DFT results

Crystal & Case & Theory & Remark & Result \\
\hline
partially Cl-substituted Si(100)-(2×1) with one OH and one H per dimer and all OH on the same side of the row, 1.7 OH nm⁻² exchanged for Cl & reaction OH(surface) + 1/2 Cl2(g) → Cl(surface) + 1/2 O2(g) + 1/2 H2(g), 1.18 nm^2 surface supercell & r2SCAN+rVV10 & this method missed its lab check on metals & mean ΔE_rxn from zero up to this coverage 1.31 eV \\
initially clean GaN(10-10) after adsorption of 12.2 F atoms per nm² & reaction HF(g) → F(surface) + 1/2 H2(g), 0.99 nm^2 surface supercell & r2SCAN+rVV10 & not checked against measurements; a rebuilt layer, which a real surface needn't reach & mean ΔE_rxn from zero up to this coverage -0.45 eV \\
Si0.5Ge0.5(100)-(2×1), with one H on each dimer atom, after adsorbing 19.6 O per nm² & reaction H2O(g) → O(surface) + H2(g), 1.23 nm² cell & r2SCAN+rVV10 & this method missed its lab check on metals; a rebuilt layer, which a real surface needn't reach; one random arrangement of the alloy & mean ΔE_rxn from zero up to this coverage -1.30 eV \\
TiN(111), with a full layer of O in the places of the next N, after adsorbing 12.9 Cl per nm² & reaction Cl(g) → Cl(surface), 0.93 nm^2 surface supercell & RPBE//r2SCAN+rVV10 & not checked against measurements; a rebuilt layer, which a real surface needn't reach & mean ΔE_rxn from zero up to this coverage -2.38 eV \\
amorphous HfO2 with 6.7 OH per nm², after replacing 3.3 OH per nm² by F & reaction OH(surface) + HF(g) → F(surface) + H2O(g), 1.20 nm² cell & HSE06//r2SCAN+rVV10 & not checked against measurements; a rebuilt layer, which a real surface needn't reach; one patch of a glass that a learned potential made & mean ΔE_rxn from zero up to this coverage -0.58 eV; ΔEr averaged over the coverage interval starting at 1.7 nm⁻² and ending at this coverage -0.50 eV \\
S-covered Mo(110) at a coverage of 1.2 S atoms/nm², starting from the clean surface & reaction 1/2 S2(g) → S(surface), 0.84 nm^2 surface supercell & RPBE//r2SCAN+rVV10 & r2SCAN+rVV10 missed its lab check & mean ΔE_rxn from zero up to this coverage -3.28 eV \\
initially bare Cu(111), after adsorbing 13.7 O per nm² & reaction H2O(g) → O(surface) + H2(g), 0.66 nm² cell & rev-vdW-DF2//r2SCAN+rVV10 & r2SCAN+rVV10 missed its lab check; a rebuilt layer, which a real surface needn't reach & mean ΔE_rxn from zero up to this coverage 0.96 eV \\
AlN(0001) with a mixed termination of 75% Al–NH2 and 25% Al–NH3, after Br replaces 9.0 × 10¹⁴ NH2 per cm² & reaction NH2(surface) + 1/2 Br2(g) → Br(surface) + 1/2 N2(g) + H2(g), 1.00 nm^2 surface supercell & RPBE//r2SCAN+rVV10 & not checked against measurements; a rebuilt layer, which a real surface needn't reach; the polar slab has an unscreened field & mean ΔE_rxn from zero up to this coverage -0.19 eV \\
HF-adsorbed fluorinated β-Ga2O3(010) (2.9 HF nm⁻², rearranged termination with terminal and bridging F) & reaction HF(g) → HF(surface, split or whole), 1.37 nm^2 surface supercell & r2SCAN+rVV10 & not checked against measurements; a rebuilt layer, which a real surface needn't reach & mean ΔE_rxn from zero up to this coverage -1.15 eV; ΔEr averaged over the coverage interval starting at 1.5 nm⁻² and ending at this coverage -1.23 eV \\
previously adsorbate-free (111) face of bixbyite-structure In2O3 carrying 13.5 hydrogen adatoms per square nanometer & reaction H(g) → H(surface), 1.78 nm^2 surface supercell & RPBE//r2SCAN+rVV10 & not checked against measurements; a rebuilt layer, which a real surface needn't reach; electrons probably enter the slab's conduction band, so it's sensitive to the cell and method & mean ΔE_rxn from zero up to this coverage -2.36 eV \\
(101) surface of α-cristobalite SiO2 with 4.9 single silanols per nm², after replacing 1.2 OH per nm² with F & reaction OH(surface) + HF(g) → F(surface) + H2O(g), 1.63 nm^2 surface supercell & RPBE//r2SCAN+rVV10 & not checked against measurements & mean ΔE_rxn from zero up to this coverage -0.43 eV; ΔEr averaged over the coverage interval starting at 0.6 nm⁻² and ending at this coverage -0.41 eV \\
initially bare RuAl(110), after adsorbing 4.0 Br per nm² & reaction 1/2 Br2(g) → Br(surface), 1.00 nm² cell & rev-vdW-DF2//r2SCAN+rVV10 & r2SCAN+rVV10 missed its lab check; r2SCAN+rVV10's magnetism here may be an artefact & mean ΔE_rxn from zero up to this coverage -2.15 eV; ΔEr averaged over the coverage interval starting at 1.0 nm⁻² and ending at this coverage -2.14 eV \\
I-covered Al(111) at a coverage of 10.9 I atoms/nm², starting from the clean surface & reaction I(g) → I(surface), 0.83 nm^2 surface supercell & rev-vdW-DF2//r2SCAN+rVV10 & r2SCAN+rVV10 missed its lab check; a rebuilt layer, which a real surface needn't reach & mean ΔE_rxn from zero up to this coverage -2.30 eV \\
initially bare Ag(100), after adsorbing 12.0 Cl per nm² & reaction 1/2 Cl2(g) → Cl(surface), 1.33 nm² cell & r2SCAN+rVV10 & this method missed its lab check; a rebuilt layer, which a real surface needn't reach & mean ΔE_rxn from zero up to this coverage -1.66 eV; ΔEr averaged over the coverage interval starting at 9.0 nm⁻² and ending at this coverage -1.36 eV \\
rearranged form of amorphous Al2O3 with OH, after replacing 0.9 OH per nm² by Br & reaction OH(surface) + 1/2 Br2(g) → Br(surface) + 1/2 O2(g) + 1/2 H2(g), 1.11 nm² cell & rev-vdW-DF2//r2SCAN+rVV10 & not checked against measurements; one patch of a glass that a learned potential made & mean ΔE_rxn from zero up to this coverage 1.67 eV \\
Cl-substituted, OH-terminated amorphous InGaZnO4 (rearranged, 3.4 OH nm⁻² replaced) & reaction OH(surface) + HCl(g) → Cl(surface) + H2O(g), 1.16 nm^2 surface supercell & r2SCAN+rVV10 & not checked against measurements; a rebuilt layer, which a real surface needn't reach; one patch of a glass that a learned potential made & mean ΔE_rxn from zero up to this coverage -0.66 eV; ΔEr averaged over the coverage interval starting at 1.7 nm⁻² and ending at this coverage -0.52 eV \\
H-terminated Ge(111) surface, one H atop each top Ge atom, after I substitution of 4.8 H nm⁻² & reaction H(surface) + 1/2 I2(g) → I(surface) + 1/2 H2(g), 1.25 nm^2 surface supercell & RPBE//r2SCAN+rVV10 & r2SCAN+rVV10 missed its lab check on metals & mean ΔE_rxn from zero up to this coverage -0.60 eV \\
initially clean GaAs(110) after adsorption of 17.7 Cl atoms per nm² & reaction HCl(g) → Cl(surface) + 1/2 H2(g), 1.35 nm^2 surface supercell & HSE06//r2SCAN+rVV10 & r2SCAN+rVV10 missed its lab check on metals; a rebuilt layer, which a real surface needn't reach & mean ΔE_rxn from zero up to this coverage -0.29 eV \\
initially bare MgO(100) after substitution of 0.7 O per nm², each by 2 F & reaction O(surface) + 2 HF(g) → 2 F(surface) + H2O(g), 1.41 nm^2 surface supercell & HSE06//r2SCAN+rVV10 & not checked against measurements & mean ΔE_rxn from zero up to this coverage -1.31 eV \\
monolayer MoS2 with 8.6 Cl per nm² adsorbed & reaction HCl(g) → Cl(surface) + 1/2 H2(g), 1.40 nm^2 surface supercell & RPBE//r2SCAN+rVV10 & not checked against measurements; a rebuilt layer, which a real surface needn't reach & mean ΔE_rxn from zero up to this coverage 1.27 eV \\
initially bare NiSi(010) surface (Pnma, shortest axis b) at an adsorbed Cl coverage of 3.5 nm⁻² & reaction 1/2 Cl2(g) → Cl(surface), 1.13 nm^2 surface supercell & rev-vdW-DF2//r2SCAN+rVV10 & not checked against measurements; the starting surface has a lower form & mean ΔE_rxn from zero up to this coverage -2.23 eV; ΔEr averaged over the coverage interval starting at 0.9 nm⁻² and ending at this coverage -2.19 eV \\
rearranged form of bare β-Si3N4(0001), after replacing 2 N by 3 O at 0.7 places per nm² & reaction 2 N(surface) + 3/2 O2(g) → 3 O(surface) + N2(g), 1.50 nm^2 surface supercell & rev-vdW-DF2//r2SCAN+rVV10 & not checked against measurements; its edge-sharing tetrahedra may be unusually reactive & mean ΔE_rxn from zero up to this coverage -9.95 eV \\
hydroxylated rutile SnO2(110), with 4.7 terminal OH and 4.7 bridging OH per nm², after replacing 7.0 OH per nm² by F & reaction OH(surface) + HF(g) → F(surface) + H2O(g), 1.29 nm² cell & rev-vdW-DF2//r2SCAN+rVV10 & not checked against measurements; sensitive to the slab's thickness & mean ΔE_rxn from zero up to this coverage -0.05 eV; ΔEr averaged over the coverage interval starting at 4.7 nm⁻² and ending at this coverage 0.24 eV \\
rearranged form of fluorinated rutile TiO2(110), with terminal F and bridging F, after replacing 0.9 O per nm² by 2 F each & reaction O(surface) + F2(g) → 2 F(surface) + 1/2 O2(g), 1.15 nm^2 surface supercell & rev-vdW-DF2//r2SCAN+rVV10 & not checked against measurements; sensitive to the slab's thickness & mean ΔE_rxn from zero up to this coverage -3.99 eV \\